| formula | symmetry | system | functional | remark | substitutional energy [eV] |
|---|---|---|---|---|---|
| TiTaRu2 | Cmmm | Ni substituting for Ru (site 1 of 2), 1 in 12 | r2SCAN meta-GGA | - | 0.5 |
| N2 Te1 U2 | No. 139 | O_N, 1 in 10 | DFT-LDA | doubtful: it includes the strain energy of another functional's geometry | -2.3 |
| L10 AuCu | - | substitutional vanadium on the copper site, 1 in 16 | r2SCAN meta-GGA | - | 0.3 |
| A15 trimolybdenum silicide | No. 223 | Sr_Mo, 1 in 24 | WC | doubtful: it includes the strain energy of another functional's geometry | 4.5 |